Computed values

RPBE on r2SCAN geometries predicts that one impact of a neutral 25 eV Kr atom on chlorine-terminated silicon (100) in the 2×1 reconstruction (one Cl at each end of every dimer) (normal incidence, aimed 0.1 Å from the highest Si atom, on a line passing 0.75 Å from an Cl 1.9 Å above the top and 0.10 Å from an Si at the top, slab at 0 K, at the moment of greatest force on the projectile) (remark: not checked against measurements; one trajectory, not a mean) has a potential energy with respect to the substrate at rest and the projectile at infinite separation of 7.98 eV. HSE06 on r2SCAN geometries predicts that one impact of a neutral 15 eV Ar atom on clean amorphous InGaZnO4 surface (perpendicular impact, aimed 0.86 Å laterally from an O atom 2.0 Å beneath the top and 1.02 Å from a Zn atom 2.0 Å beneath the top, 0 K slab, at the instant of greatest force on the projectile) (remark: not checked against measurements; one trajectory, not a mean; a learned potential made the glass) has a potential energy with respect to the substrate at rest and the projectile at infinite separation of 9.32 eV. DFT-r2SCAN predicts that one impact of a neutral 25 eV Ar atom on α-quartz SiO2(0001) bearing 9.7 nm⁻² geminal silanols, OH-to-F exchanged at 6.3 nm⁻² (incident along the normal, aimed at a point 0.1 Å from the highest Si atom, on a line that passes 1.10 Å from F 0.1 Å above the top and 1.50 Å from O 0.4 Å below the top, slab at 0 K, at the moment of the greatest force on the projectile) (remark: not checked against measurements; one trajectory, not a mean) has a potential energy with respect to the substrate at rest and the projectile at infinite separation of 8.91 eV. DFT-r2SCAN gives one impact of a neutral 25 eV F atom on one-layer-thick 2D MoS2 (incident along the normal, aimed at a point 0.1 Å from the highest Mo atom, on a line that passes 1.77 Å from S at the top and 1.80 Å from S at the top, slab at 0 K, at the moment of the greatest force on the projectile) (remark: not checked against measurements; one trajectory, not a mean) a potential energy with respect to the substrate at rest and the projectile at infinite separation of 19.57 eV. PBEsol on r2SCAN geometries gives one impact of a neutral 50 eV Kr atom on clean monoclinic HfO2(-111) surface (perpendicular impact, aimed 0.80 Å laterally from an O atom 1.2 Å beneath the top and 1.59 Å from a Hf atom 1.2 Å beneath the top, 0 K slab, at the instant of greatest force on the projectile) (remark: not checked against measurements; one trajectory, not a mean) a potential energy with respect to the substrate at rest and the projectile at infinite separation of 18.29 eV. RPBE on r2SCAN geometries predicts that one impact of a neutral 35 eV Ar atom on O/Mo(110) (2×1), θ = 0.5 ML, threefold-hollow adsorption (incident along the normal, on a line that passes 0.97 Å from Mo 0.1 Å below the top and 1.70 Å from Mo at the top, slab at 0 K, at the moment of the greatest force on the projectile) (remark: not checked against measurements; one trajectory, not a mean) has a potential energy with respect to the substrate at rest and the projectile at infinite separation of 19.51 eV. RPBE on r2SCAN geometries predicts that one impact of a neutral 25 eV O atom on reconstructed bare β-Si3N4(0001) (perpendicular impact, aimed 1.78 Å laterally from a N atom 0.8 Å beneath the top and 0.46 Å from a Si atom 1.9 Å beneath the top, 0 K slab, at the instant of greatest force on the projectile) (remark: not checked against measurements; one trajectory, not a mean) has a potential energy with respect to the substrate at rest and the projectile at infinite separation of 16.75 eV. DFT-r2SCAN gives one impact of a neutral 25 eV Ar atom on Ge(100)-(2×1), with one Cl on each dimer atom (incident along the normal, on a line that passes 0.90 Å from Cl 2.0 Å above the top and 0.65 Å from Ge at the top, slab at 0 K, at the moment of the greatest force on the projectile) (remark: not checked against measurements; one trajectory, not a mean) a potential energy with respect to the substrate at rest and the projectile at infinite separation of 10.24 eV. PBEsol on r2SCAN geometries predicts that one impact of a neutral 25 eV Ar atom on single free-standing layer of hexagonal BN (incident along the normal, aimed at a point 0.1 Å from the highest B atom, on a line that passes 0.10 Å from B at the top and 1.38 Å from N at the top, slab at 0 K, at the moment of the greatest force on the projectile) (remark: not checked against measurements; one trajectory, not a mean) has a potential energy with respect to the substrate at rest and the projectile at infinite separation of 12.49 eV. PBEsol on r2SCAN geometries gives one impact of a neutral 50 eV Ar atom on clean TiN(100) surface (at normal incidence, lateral offsets 0.63 Å from N at the top and 1.49 Å from Ti 0.2 Å down from the top, surface at 0 K, at F_max on the projectile) (remark: not checked against measurements; one trajectory, not a mean) a potential energy with respect to the substrate at rest and the projectile at infinite separation of 21.22 eV. r2SCAN+rVV10 on r2SCAN geometries gives one impact of a neutral 25 eV Xe atom on free-standing SLG (normal incidence, aim line 1.10 Å off one topmost C and 1.11 Å off a second topmost C, 0 K, frame of greatest force on the projectile) (remark: not checked against measurements; one trajectory, not a mean) a potential energy with respect to the substrate at rest and the projectile at infinite separation of 9.60 eV. RPBE on r2SCAN geometries predicts that one impact of a neutral 25 eV Xe atom on one-layer-thick 2D WSe2 (at normal incidence, lateral offsets 0.51 Å from Se at the top and 1.48 Å from W 1.7 Å down from the top, surface at 0 K, at F_max on the projectile) (remark: not checked against measurements; one trajectory, not a mean) has a potential energy with respect to the substrate at rest and the projectile at infinite separation of 11.62 eV. PBEsol on r2SCAN geometries predicts that one impact of a neutral 25 eV Ar atom on clean MgO(100) surface (incident along the normal, on a line that passes 0.62 Å from O at the top and 1.48 Å from Mg at the top, slab at 0 K, at the moment of the greatest force on the projectile) (remark: not checked against measurements; one trajectory, not a mean) has a potential energy with respect to the substrate at rest and the projectile at infinite separation of 8.97 eV. RPBE on r2SCAN geometries gives one impact of a neutral 25 eV F atom on bare Cu(111) (incident along the normal, on a line that passes 0.71 Å from Cu at the top and 1.90 Å from Cu at the top, slab at 0 K, at the moment of the greatest force on the projectile) (remark: not checked against measurements; one trajectory, not a mean) a potential energy with respect to the substrate at rest and the projectile at infinite separation of 12.06 eV. r2SCAN+rVV10 on r2SCAN geometries predicts that one impact of a neutral 35 eV Ar atom on bare Ru(0001) (incident along the normal, on a line that passes 0.77 Å from Ru at the top and 1.30 Å from Ru 2.0 Å below the top, slab at 0 K, at the moment of the greatest force on the projectile) (remark: not checked against measurements; one trajectory, not a mean) has a potential energy with respect to the substrate at rest and the projectile at infinite separation of 20.69 eV. PBEsol on r2SCAN geometries predicts that one impact of a neutral 5 eV Cl atom on bare W(110) surface (impacting along the normal, in-plane distances 0.87 Å from the uppermost W and 0.84 Å from an W 2.1 Å below the top, at 0 K, when the force on the projectile peaks) (remark: not checked against measurements; one trajectory, not a mean) has a potential energy with respect to the substrate at rest and the projectile at infinite separation of 1.63 eV.